[r²SCAN] beta-SiC, substitutional boron on the silicon site neighboring substitutional boron on the silicon site, 3C polytype, charge -1, Cs symmetry, atom: the defect's B with the shorter distance to its nearest C, with 3 C as neighbours: on-site force constant along the stiffest axis (all other atoms fixed) = 20.9 eV/Å², on-site force constant along the intermediate principal axis (all other atoms fixed) = 20.8 eV/Å², on-site force constant along the softest direction (all other atoms fixed) = 9.96 eV/Å²
[r²SCAN] hexagonal La2O3 (space group P-3m1), N on O's site, charge +4, at a 4-fold site of O, C1 but nearly Cs symmetry, atom: the defect's N, with 2 O and 4 La as neighbours: on-site force constant along the stiffest axis (all other atoms fixed) = 38.1 eV/Å², on-site force constant along the intermediate principal axis (all other atoms fixed) = 25.4 eV/Å², on-site force constant along the softest direction (all other atoms fixed) = 2.73 eV/Å²
[r²SCAN] w-AlN, substitutional lithium on the aluminum site neighboring substitutional silicon on the aluminum site, charge 0, C1 symmetry, atom: the defect's Li, with 4 N as neighbours: on-site force constant along the stiffest axis (all other atoms fixed) = 6.98 eV/Å², on-site force constant along the intermediate principal axis (all other atoms fixed) = 6.24 eV/Å², on-site force constant along the softest direction (all other atoms fixed) = 3.13 eV/Å²
[r²SCAN] B4 ZnO, substitutional aluminum on the zinc site neighboring a zinc monovacancy, charge -1, C1 symmetry, atom: the defect's Al, with 4 O as neighbours (remark: the defect has a further local mode, which wasn't calculated): on-site force constant along the stiffest axis (all other atoms fixed) = 31.2 eV/Å², on-site force constant along the intermediate principal axis (all other atoms fixed) = 23.8 eV/Å², on-site force constant along the softest direction (all other atoms fixed) = 22.4 eV/Å²
[r²SCAN] diamond (C), substitutional arsenic impurity neighboring a native carbon interstitial, charge +2, C1 but nearly Cs symmetry, atom: the defect's C, with 3 C as neighbours: on-site force constant along the stiffest axis (all other atoms fixed) = 92.4 eV/Å², on-site force constant along the intermediate principal axis (all other atoms fixed) = 70.6 eV/Å², on-site force constant along the softest direction (all other atoms fixed) = 24.4 eV/Å²
[r²SCAN] hexagonal GaN, substitutional boron on the gallium site neighboring a native nitrogen interstitial, charge 0, Cs symmetry, atom: the defect's N, with 1 N, 1 B and 1 Ga as neighbours: on-site force constant along the stiffest axis (all other atoms fixed) = 56.9 eV/Å², on-site force constant along the intermediate principal axis (all other atoms fixed) = 23.2 eV/Å², on-site force constant along the softest direction (all other atoms fixed) = 3.76 eV/Å²
[r²SCAN] ZB GaAs, substitutional nitrogen on the arsenic site neighboring an arsenic monovacancy, charge +1, C1 symmetry, atom: the defect's N, with 4 Ga as neighbours (remark: the cell may be too small): on-site force constant along the stiffest axis (all other atoms fixed) = 13.0 eV/Å², on-site force constant along the intermediate principal axis (all other atoms fixed) = 9.25 eV/Å², on-site force constant along the softest direction (all other atoms fixed) = 8.10 eV/Å²
[r²SCAN] zinc-blende InP (space group F-43m), Si on In's site next to a vacancy of P, charge 0, Cs symmetry, atom: the defect's Si, with 3 P as neighbours: on-site force constant along the stiffest axis (all other atoms fixed) = 7.89 eV/Å², on-site force constant along the intermediate principal axis (all other atoms fixed) = 7.51 eV/Å², on-site force constant along the softest direction (all other atoms fixed) = 6.44 eV/Å²